Relaxed structures from a DFT study of ZrCp(NMe2)3 adsorbed on bare MgO(100)

They can include metastable forms and reference structures, such as a clean host or a free molecule. Learned potentials proposed many of the starting structures, and made any amorphous part.

A slab (C11H23Mg48N3O48Zr), relaxed in r2SCAN+rVV10 with the first 32 atoms held:
134
Lattice="11.8655 0 0 0 11.8655 0 0 0 28" pbc="T T F"
O 1.464 1.476 5
O 4.431 1.476 5
O 7.397 1.476 5
O 10.364 1.476 5
Mg 2.948 2.96 5.04
Mg 5.915 2.96 5.04
Mg 8.881 2.96 5.04
Mg 11.847 2.96 5.04
O 1.464 4.442 5
O 4.431 4.442 5
O 7.397 4.442 5
O 10.364 4.442 5
Mg 2.948 5.926 5.04
Mg 5.915 5.926 5.04
Mg 8.881 5.926 5.04
Mg 11.847 5.926 5.04
O 1.464 7.408 5
O 4.431 7.408 5
O 7.397 7.408 5
O 10.364 7.408 5
Mg 2.948 8.892 5.04
Mg 5.915 8.892 5.04
Mg 8.881 8.892 5.04
Mg 11.847 8.892 5.04
O 1.464 10.375 5
O 4.431 10.375 5
O 7.397 10.375 5
O 10.364 10.375 5
Mg 2.948 11.859 5.04
Mg 5.915 11.859 5.04
Mg 8.881 11.859 5.04
Mg 11.847 11.859 5.04
Mg 4.429 1.479 7.116
Mg 7.399 1.474 7.109
Mg 10.379 1.491 7.135
O 5.915 2.966 7.113
O 8.881 2.959 7.111
Mg 1.476 4.431 7.052
Mg 7.395 4.446 7.109
Mg 10.379 4.431 7.133
O 0.005 5.9 7.143
O 5.911 5.927 7.121
O 8.882 5.933 7.112
Mg 1.476 7.394 7.128
Mg 4.418 7.393 7.135
Mg 7.393 7.412 7.115
Mg 10.361 7.411 7.115
O 2.949 8.892 7.108
O 5.915 8.89 7.116
O 8.881 8.891 7.119
O 11.838 8.892 7.109
Mg 1.462 10.378 7.106
Mg 4.434 10.373 7.108
Mg 7.399 10.373 7.111
Mg 10.36 10.38 7.113
O 2.943 11.857 7.111
O 5.923 11.85 7.102
O 8.882 11.858 7.116
O 11.844 11.861 7.118
Mg 1.456 1.499 7.16
O 0.008 2.986 7.157
O 2.928 2.981 7.172
Mg 4.409 4.45 7.163
O 2.922 5.897 7.158
O 4.47 1.439 9.168
O 1.451 1.461 9.245
O 7.4 1.476 9.232
O 10.34 1.469 9.237
Mg 5.929 2.957 9.181
Mg 8.875 2.961 9.173
O 7.404 4.444 9.236
O 10.362 4.468 9.191
Mg 5.915 5.929 9.192
Mg 8.873 5.927 9.182
Mg 11.816 5.957 9.21
O 1.44 7.412 9.172
O 4.438 7.431 9.237
O 7.398 7.41 9.239
O 10.358 7.415 9.25
Mg 2.946 8.898 9.167
Mg 5.913 8.895 9.191
Mg 8.877 8.896 9.198
Mg 11.846 8.9 9.176
O 1.463 10.369 9.233
O 4.431 10.372 9.229
O 7.398 10.375 9.235
O 10.363 10.375 9.237
Mg 2.951 11.843 9.176
Mg 5.921 11.852 9.17
Mg 8.876 11.859 9.191
Mg 11.842 11.856 9.186
O 4.447 4.451 9.264
Mg 3.02 2.888 9.351
Mg 11.803 2.947 9.46
Mg 2.958 5.974 9.455
O 1.479 4.424 9.848
H 3.735 0.563 11.401
H 5.308 2.178 11.442
H 1.995 0.911 11.486
H 1.845 8.132 11.488
H 10.487 1.496 11.633
N 3.255 2.595 11.612
H 9.637 3.911 11.576
N 2.599 6.156 11.742
H 0.613 6.903 11.686
H 4.23 7.487 11.75
N 11.653 3.246 11.773
H 4.925 3.88 11.77
H 10.81 5.196 11.79
C 2.97 1.19 11.884
C 4.637 2.853 11.997
C 1.618 7.196 12.016
Zr 1.806 4.106 12.066
C 10.574 4.169 12.092
H 4.647 5.826 12.142
H 0.236 1.24 12.302
C 11.259 1.934 12.281
C 3.881 6.592 12.283
H 3.003 0.941 12.952
H 4.818 2.661 13.063
H 1.549 7.444 13.084
H 10.353 4.175 13.17
H 10.844 1.983 13.297
H 3.845 6.837 13.354
C 2.524 3.064 14.445
C 3.112 4.346 14.393
H 4.168 4.565 14.373
C 2.07 5.291 14.439
H 3.057 2.129 14.479
C 1.132 3.216 14.477
C 0.844 4.606 14.459
H 11.734 5.061 14.53
H 2.193 6.358 14.48
H 0.416 2.417 14.556
